crystal, space group, case, functional, remark, result
zinc-blende GaAs, F-43m, "Se on As's site next to a vacancy of Ga, in its lowest form at each charge", DD-r²SCAN, -, "relaxation volume (charge -1, Fermi level at the valence band top) -11.0 Å³; relaxation volume (charge -1, Fermi level at the conduction band bottom) -29.2 Å³; slope of the formation energy with tensile biaxial strain in the (001) plane (charge -1, Fermi level at the valence band top, minimum over orientations) 39 meV/%; slope of the formation energy with tensile biaxial strain in the (001) plane (charge -1, Fermi level at the valence band top, maximum over orientations) 69 meV/%; slope of the formation energy with tensile strain under uniaxial stress along [110] (charge -1, Fermi level at the valence band top, minimum over orientations) 9 meV/%; slope of the formation energy with tensile strain under uniaxial stress along [110] (charge -1, Fermi level at the valence band top, maximum over orientations) 58 meV/%"
TaB2, P6/mmm, "Mo migration by the vacancy mechanism, on Ta's site, paired with a vacancy of Ta", PBEsol on r²SCAN geometries, the same calculation in r2SCAN missed its lab check, activation energy of diffusion at a fixed vacancy concentration 5.84 eV
α-As2Te3, -, "substitutional Gd impurity at the As site (Gd_As), on the 4i site with 3 Te neighbours at a mean 2.67 Å", r²SCAN+rVV10, -, Bader charge of the Gd atom (defect charge 0) 1.66 e
the reaction Mo(N(CH3)2)4* + H* → Mo(N(CH3)2)3* + HN(CH3)2* on Si-terminated Mo5Si3(110), -, -, rev-vdW-DF2, "this method missed its lab check; a lower path, on which other bonds change too, may exist; a much lower path may exist", activation barrier from the separately adsorbed reactants 1.98 eV
amorphous-phase La2Hf2O7, -, "reaction Hf-O + HF → Hf-F + H-O of one molecule with one Hf-O bond, at one 2.03 Å bond picked for a low transition state, with the attacked Hf bonded to 6 O, and the leaving O to 1 Hf and 3 La at angles of 87°, 95° and 96° to the bond", r²SCAN+rVV10, this method missed its lab check on reaction energies; a learned potential made the glass; other bonds change too; the search is unsure in glasses with a metal; the molecule falls apart with no barrier; the attacked bond doesn't fully break; the energy may include a settling of the glass, "reaction energy (from the free gas and the empty glass, negative if favourable) -1.49 eV"
α-cristobalite SiO2(101) with 4.9 single silanols per nm², -, "band of the torsion of OH bonded to Si (mixed with the symmetric N-C stretch of CH3 bonded to N; rock of CH3 bonded to N; one mode per cell) at the reacting site after the step O-H* + SiMe2(NMe2)2 → O-SiMe(NMe2)2* + CH4, 1.6 nm² cell", r²SCAN+rVV10, the product may have lower forms, share of the named motion in the band 44 %
ordered Hf0.5Zr0.5O2, Pc, "W–Y defect pair (W_Hf–Y_Hf), an ordered alloy, in its lowest form at each charge", r2SCAN, not checked against measurements, relaxation volume (charge 0) 3.1 Å³
the gas-phase dissociative ionization e⁻ + Cr(CO)5(OH2) → Cr(CO)5 + H2O⁺ + 2 e⁻, -, -, B2GP-PLYP-D3(BJ)//ωB97X-D3(BJ), not checked against measurements, thermochemical threshold energy at 0 K 13.35 eV
reaction Al(CH3)2Cl2* + Cu* → Al(CH3)Cl2* + Cu(CH3)* on Al/Cu-terminated η2-CuAl(001) (axes b < c < a), -, -, harmonic transition-state theory on optB88-vdW//rev-vdW-DF2, "the same calculation in rev-vdW-DF2 missed its lab check on barriers; the saddle is only one stage's, and another may be higher; DFT didn't follow the whole path", "log10 of the forward rate constant in s⁻¹ (200 °C, per site at unit coverages) 3.1; log10 of the forward rate constant in s⁻¹ (300 °C, per site at unit coverages) 4.6; log10 of the forward rate constant in s⁻¹ (400 °C, per site at unit coverages) 5.7; log10 of the backward rate constant in s⁻¹ (300 °C, per site at unit coverages) 0.9"
tetragonal NbP, I41md, "freestanding 1.09 nm (112) film, 10 atomic layers, unlike faces with the top one Nb-terminated, with 3.4 O atoms/nm² adsorbed in an ordered layer on the top face, 300 K, current along [11-1]", PBEsol on rescaled r²SCAN geometries, not checked against measurements, ballistic conductance per width 2.29 G₀/nm; ballistic conductance per cross-sectional area 0.164 ×10¹⁵ S/m²; ratio to the bulk's ballistic conductance per area 4.25; ratio to the bulk's conductivity (at the same constant relaxation time) 2.28
CH2-bridged OSG (SiCOH) with CH2 at 25% of the bridging sites (modeled as Si32C16O48H32), -, "reaction Si-C + HBr → Si-Br + H-C of one molecule with one Si-C bond, at one 1.84 Å bond picked as typical, with the attacked Si bonded to 3 O and 1 C, and the leaving C to 2 H and 2 Si at angles of 110°, 110° and 110° to the bond, with the molecule beside it, before it reacts", r²SCAN+rVV10, the glass is a bond-switching model, Bader charge of the attacked Si 3.15 e; Bader charge of the leaving C -1.46 e; Bader charge of the molecule's Br -0.26 e; Bader charge of the transferred H 0.24 e
cubic Ir, Fm-3m, "interstitial-substitutional C-F pair, with F replacing Ir and displaced from the ideal lattice site,, 108-site supercell, 1.36 Å apart, sharing 4 host neighbours, C beside 4 Ir, F beside 12 Ir", r2SCAN, -, displacement of F off the lattice site 0.17 Å
sphalerite (ZnS), -, "substitutional Gd impurity at the Zn site (Gd_Zn), in the growth that favours it most, with chemical potentials relative to the elements of -3 eV for Gd and 0 eV for Zn", r²SCAN with HSE06 band edges + a hydrogenic model with r²SCAN's band mass, the guest's 4f shell is frozen; not checked against measurements, formation energy with Fermi level at valence band top (charge 0) 2.95 eV
α-Bi2Se3, -, substitutional Sr impurity at the Bi site (Sr_Bi), DD-RSH-CAM, this method missed its lab check, highest stable charge 0.00 e; lowest stable charge -1 e
zinc-blende BN, -, "C–S defect pair (C_N–S_N), charge +1, spin 1/2, about Cs symmetry, nucleus: N with 4 B at 1.53 to 1.59 Å, 2.57 Å from the atom with the most spin, mean of 2 alike", HSE06, "the sign means little, as η is near 1", quadrupole coupling eQVzz/h of ¹⁴N 0.48 MHz; field-gradient asymmetry η 1
amorphous HfSiO4, -, "reaction Hf-O + CH3OH → Hf-OCH3 + H-O of one molecule with one Hf-O bond, at one 1.87 Å bond picked for a low product, with the attacked Hf bonded to 6 O, and the leaving O to 2 Hf at an angle of 149° to the bond", transition-state theory on r²SCAN+rVV10, not checked against measurements; a learned potential made the glass; other bonds change too; the search is unsure in glasses with a metal; the attacked bond doesn't fully break; no tunnelling or back reaction, "log10 of the rate constant in s⁻¹ (once the molecule is beside the bond, 400 °C) 11.2; log10 of the rate per bond in s⁻¹ (in equilibrium with the gas at 1 bar, 400 °C) 3.9; log10 of the rate constant in s⁻¹ (once the molecule is beside the bond, 900 °C) 12.1; log10 of the rate per bond in s⁻¹ (in equilibrium with the gas at 1 bar, 900 °C) 3.7"
amorphous-phase MgAl2O4, -, "one H2O molecule, at one cell's lowest site, centred 1.85 Å from the nearest atom of the undisturbed glass, closest contact H to O 1.48 Å, at rest", r²SCAN+rVV10, "a learned potential made the glass; bonds of the glass change; for the intact gas, which may also react with the glass", Bader charge of the molecule -0.10 e; longest bond length in the molecule 1.028 Å; largest displacement of an atom of the glass 0.58 Å; strain energy of the glass 0.90 eV
ZrO2 (polar orthorhombic Pca2₁) doped with In on 6.25% of the cation sublattice and charge-balanced by vacancies on 1.56% of O sites, -, "(111) film at -2% biaxial strain, one quasi-random Zr30In2O63 cell, uniform polarization reversal with oxygen crossing the cation planes, through Pbcm", r²SCAN+rVV10, this method missed its lab check; real films switch at far lower fields, intrinsic coercive field from the path's steepest slope (forward) 16.3 MV/cm; intrinsic coercive field from the path's steepest slope (backward) 13.5 MV/cm
low-density non-crystalline InGaZnO4 (mass density 4.75 g/cm³), -, "H atom (neighbours Zn at 1.77 Å (which has 3 O), In at 1.88 Å (4 O); nearest O at 2.80 and 2.83 Å) at an O vacancy with one H 3.1 Å away (charge 0; as H on metal; the missing O was bonded to 1 In, 1 Ga and 1 Zn; the metals nearest to the vacant site are In at 1.7 Å, Zn at 2.2 Å, Zn at 3.2 Å, In at 3.4 Å and Ga at 3.4 Å)", r2SCAN, not checked against measurements; a learned potential made the glass; this form is never the stable one in HSE06, isotropic ¹H hyperfine coupling 25.8 MHz; principal ¹H hyperfine value (smallest in size) 24.1 MHz; principal ¹H hyperfine value (middle in size) 24.7 MHz; principal ¹H hyperfine value (largest in size) 28.4 MHz
tetragonal Zn2SnO4, P4122, "substitutional Mo impurity at the Zn site (Mo_Zn), on the 4a site with 6 O neighbours at a mean 2.13 Å", r²SCAN with HSE06 band edges, a lower state may be missing; less sure for a partly filled d or f shell; an unsure finite-size correction; the host's gap may be too narrow, transition level above valence band (+4/+3) 0.75 eV; transition level below conduction band (+4/+3) 2.52 eV; transition level above valence band (+3/+2) 1.57 eV; transition level below conduction band (+3/+2) 1.70 eV
*C2H5 → *CH3CH + *H on NiAl(100) (Al-terminated), -, -, rev-vdW-DF2, -, C-H distance in the transition state (breaking bond) 1.62 Å; magnitude of the transition state's imaginary frequency (rigid slab) 1250 cm-1; net Bader charge on the adsorbate in the transition state -1.43 e; zero-point correction to the forward barrier -0.18 eV
amorphous In-Ga-O with In:Ga = 1:2, -, "Ga atom (neighbours O at 1.82, 1.86, 1.88 and 1.89 Å; nearest metal Ga at 3.04 Å; 2.93 Å from the defect) at an O vacancy with one H 3.7 Å away (charge 0; as H on metal; the missing O was bonded to 3 Ga; the metals nearest to the vacant site are Ga at 1.7 Å, In at 2.2 Å, In at 2.3 Å, In at 3.0 Å and Ga at 3.4 Å)", r2SCAN, not checked against measurements; a learned potential made the glass; this method's Ga and In couplings were 30 to 70% too small in two measured radicals; the isotropic part lacks core polarization; this form is never the stable one in HSE06, isotropic ⁶⁹Ga hyperfine coupling 100 MHz; principal ⁶⁹Ga hyperfine value (smallest in size) 96.0 MHz; principal ⁶⁹Ga hyperfine value (middle in size) 97.0 MHz; principal ⁶⁹Ga hyperfine value (largest in size) 106 MHz
COOH adsorbed on the Rh(211) surface with 1.7 preadsorbed Cp ligands per nm², -, 1.78 nm² cell, r²SCAN+rVV10//rev-vdW-DF2, the same calculation in rev-vdW-DF2 missed its lab check on clean surfaces; the search may have missed a lower arrangement of the layer; the slab's lower magnetic state isn't used, "formation energy (against H2O(g), CH4(g) and H2(g)) 0.95 eV"
Si–N bond-breaking reaction between H3PO4 and SiF2-NH in the Si3N4 model ring SiF2NH(SiH2NH)3 under aqueous conditions, -, "3 further explicit waters, etchant at 1 mol/L, a second alternative to the lowest path found, associative path", LC-ωPBE-D3(BJ)/SMD//B3LYP-D4, this method missed its lab check; ωB97M-V's Si-N barriers are far below those from measured etch rates, Gibbs energy barrier at 25 °C (largest rise from the reactants or any minimum reached first) 53.7 kJ/mol
substitutional Zn on an Hf site near the amorphous HfO2/amorphous In3GaZn2O8 interface, -, "1.7 Å into the amorphous HfO2 from interface 2, at a site bonded to 6 O", HSE06, one site in one model, "net spin moment (charge state -2) 0.00 μB; length of the Zn atom's shortest bond, to O (charge state -2) 1.917 Å; intrinsic atomic orbital (IAO) charge of the Zn atom (charge state -2) 1.51 e"
β-Ga2O3, C2/m, "N on O's site next to a vacancy of O, on the O site with 4 Ga neighbours at a mean 2.01 Å and the O site with 4 Ga neighbours at a mean 2.01 Å, net spin 1 μB at charge +2 and 0 μB at charge +1, in a metastable form at charge +2", r2SCAN, this method missed its lab check, transition level above valence band (+2/+1) 0.25 eV; transition level below conduction band (+2/+1) 2.77 eV
gaseous InO2, -, name: indium dioxide, binary-encounter-Bethe (BEB) theory on G0W0 levels//ωB97X-D3(BJ), this method missed its lab check, peak total electron-impact ionization cross section 7.74 Å²
anatase TiO2(001) hydroxylated to 4.7 terminal OH groups/nm², -, "intact adsorbed NEt3, coverage 0.78 per nm²", r²SCAN on r²SCAN+rVV10 geometries, "the real surface's full reconstruction is left out; at best metastable, as a reacted form is lower", shift of the vacuum level by the adsorbate (relative to the adsorbate-free surface) -0.66 eV
gaseous Hf(vinyl)(NMe2)3, -, name: tris(dimethylamido)(vinyl)hafnium, r²SCAN-D4//ωB97X-D3(BJ), not checked against measurements, vertical ionization energy 7.10 eV; adiabatic ionization energy 6.78 eV
diamond-cubic Ge, -, "Pd on a lattice site (Pd_Ge), in its lowest form at each charge", HSE06, -, "lowest principal value of the elastic dipole (positive if it expands the crystal) (charge +1, Fermi level at the valence band top) -3.5 eV; middle principal value of the elastic dipole (positive if it expands the crystal) (charge +1, Fermi level at the valence band top) -2.4 eV; highest principal value of the elastic dipole (positive if it expands the crystal) (charge +1, Fermi level at the valence band top) 5.2 eV"
amorphous In-Zn-O with In:Zn = 5:1, -, "In atom (with a share of the trapped electrons; neighbours O at 2.05, 2.19 and 2.34 Å; nearest metal In at 2.97 Å; 2.4 Å from the defect) at interstitial H (charge -1; as a hydroxyl; nearest metals Zn at 2.2 Å, In at 2.4 Å, In at 2.5 Å, In at 2.7 Å and In at 3.1 Å)", r²SCAN ΔSCF, "not checked against measurements; a learned potential made the glass; the structure isn't a minimum in HSE06; it may ionize in a larger cell; metals trap two of the electrons, and in HSE06 such forms are almost never as stable as charge +1; includes a lasting rearrangement of the glass; without the cell's charged background, about 0.2 eV higher per unit of positive charge", core-level In 3d binding-energy shift (relative to its element's mean in the defect-free film) -0.27 eV
amorphous Ga-Zn oxide (Ga:Zn = 1:5), -, "Ga atom (bonded to 4 O; 2.96 Å from the defect) at interstitial H (charge -1; as H on metal; nearest metals Zn at 1.6 Å, Ga at 2.6 Å, Zn at 2.7 Å, Zn at 3.0 Å and Ga at 3.0 Å)", LAK on r²SCAN geometries, "such values missed their lab check; a learned potential made the glass; usually not the lowest form at this charge; includes a lasting rearrangement of the glass; the sign means little, as η is near 1", quadrupole coupling C_Q of ⁷¹Ga 11.3 MHz